PBEsol run on monoclinic MnVNP (Cc), (001) in-plane biaxial strain of +0.8% finished: energy relative to the unstrained cell = 0.898 meV/atom, mean in-plane stress, positive in tension = 1.815 GPa